Calculated properties

Formula; Space group; Case; Theory; Remark; Result; experiment
Rb2SnCl4; C2/m; -; r2SCAN+rVV10; -; atomic volume 30.6 Å³ per atom; -
Be3AsP; I212121; -; HSE06 hybrid DFT; -; computed bandgap 1.27 eV; -
BaPtSb; P-6m2; -; r2SCAN meta-GGA; -; "width of the transparency window above the lowest plasmon 0.00 eV; width of the hyperbolic energy window 0.34 eV; C*_ab 16; L* colour parameter 76; CIELAB a* -3; b* (yellowness/blueness) 16"; -
Rb2Po2O5; Pba2; -; PBE0; -; computed bandgap 3.26 eV; -
Sb3AsO2S4; P21; -; r2SCAN+D4, averaged at 300 K; -; ⟨m_h*⟩ 1.07 m_0; -
SrCuSi; P-6m2; -; r2SCAN meta-GGA; -; spin polarization P of the electric current (P < 0 for minority spin) 0.0 %; -
WOI4; I4/m; -; r2SCAN with spin-orbit coupling; -; signed inversion gap at the r2SCAN level (positive if normal, negative if inverted) -0.33 eV; -
Ba3Pt4Sb2; P-62m; -; r2SCAN+rVV10; -; ΔE_f -0.90 eV per atom; -
ZrCuSi; P4/nmm; -; r2SCAN meta-GGA; -; computed bandgap 0.00 eV; -
PbSnI4; P2/m; -; vdW-DF-cx; -; ΔE_f -0.55 eV per atom; -
ferroelectric LiNbO3; R3c; -; r2SCAN meta-GGA; -; "high-frequency relative permittivity 4.90; lowest optical phonon frequency 156 cm-1; highest optical phonon frequency for q → 0 including the nonanalytic term 889 cm-1; vibrational frequency of lithium moving in phase with its own copies 342 cm-1"; electronic permittivity 4.5 (single crystal, at 1060 nm, square of refractive index at 1.06 um)
TlCaBr2Cl; Amm2; -; r2SCAN+rVV10; -; ΔE_f -1.86 eV per atom; -
CaCu2SnSe4; I222; -; r2SCAN meta-GGA; -; computed bandgap 0.64 eV; -
SrCd2As2; P-3m1; -; HSE06 hybrid DFT; -; computed smallest direct band-gap energy E_g,dir 0.93 eV; -
FeSeS; Pmn21; -; HSE06 hybrid DFT; -; computed smallest direct band-gap energy E_g,dir 2.30 eV; -
Ti2CrFe4Be; P4/mmm; -; r2SCAN meta-GGA; -; intrinsic resistivity at 300 K 29.0 micro-ohm cm; -
Pt2InS3; R-3m; -; r2SCAN meta-GGA; -; ΔE_f -0.50 eV per atom; -
CuAlGe2As4; I-4; -; r2SCAN+rVV10; -; static dielectric constant ε_0 16.3; -
Bi2GeO5; Cmc21; -; r2SCAN meta-GGA; -; magnetic moment 0.00 μB per atom; -
RaMo3Se3; P63/m; -; r2SCAN+rVV10, from the Fermi surface; -; average plasma frequency ω_p 2.54 eV; -
cesium tin chloride; Pna21; -; r2SCAN meta-GGA; -; magnetic moment 0.00 μB per atom; -
LuPb; Cmcm; -; DFT (PBEsol); -; atomic volume 26.7 Å³ per atom; -
Fe8Al3B6; Cmmm; -; r2SCAN meta-GGA; -; "max. atomic moment 2.16 Bohr magnetons; saturation magnetisation μ_0M_s 1.05 T; absolute DOS spin polarization at E_F 45 %; energy change from FM to the most stable non-FM ordering 4 meV per magnetic atom"; -
dinickel phosphide; Fm-3m; -; r2SCAN, from the optical spectrum; -; free-carrier plasma frequency ω_p 6.79 eV; -
Y2CO; R-3m; -; HSE06, on the structure from r2SCAN, of the electrons alone, at long wavelengths; -; "birefringence Δn calculated with HSE06 0.805; n (HSE06) 3.382"; -
MoSi2-type Zr2Cu; -; -; r2SCAN+rVV10, from the optical spectrum; -; free-carrier plasma frequency ω_p 3.94 eV; -
ordered K0.5Na0.5NbO3; Cm; -; r2SCAN meta-GGA; -; atomic volume 12.7 Å³ per atom; -
ZrGe; Cmcm; element: Ge; r2SCAN, harmonic; -; "r2SCAN frequency of the lowest optical mode at Γ (negative values denote imaginary frequencies) 100 cm-1; largest vibrational wavenumber at the Brillouin-zone centre (r2SCAN, LO shift omitted) 251 cm-1; ω_min at cell-doubling q-points (r2SCAN, negative if imaginary) 73 cm-1; largest-magnitude imaginary frequency in the r2SCAN phonon spectrum (shown as negative, 0 if none) 0 cm-1; maximum phonon wavenumber at the r2SCAN level 256 cm-1; r2SCAN phonon frequency averaged over all modes 176 cm-1"; -
AcS3; P63/m; -; r2SCAN meta-GGA; the magnetic order is undecided; magnetic moment 0.25 μB per atom; -
2H ε-gallium selenide; -; -; crystal optics for second-harmonic generation (r2SCAN+rVV10's bands, shifted to HSE06's gap); -; "shortest phase-matching SHG output wavelength 710 nm; Δn(2090 nm) 0.323"; size of the birefringence 0.34 (hexagonal, P-6m2, approximate)
AlPN2; Cc; -; r2SCAN meta-GGA; -; ΔE_f -0.87 eV per atom; -
LiPd2Cu; P4/mmm; -; r2SCAN meta-GGA; -; "phonon-limited resistivity along the most conductive direction at 300 K 3.53 micro-ohm cm; resistivity anisotropy ρ_max/ρ_min 1.14; phonon-limited resistivity at 77 K from the Ziman formula (r2SCAN) 0.68 micro-ohm cm; r2SCAN phonon-limited TCR at 300 K 0.36 % per K; r2SCAN Drude scattering time τ at 300 K 42.3 fs; ħω_p (r²SCAN) 5.49 eV"; -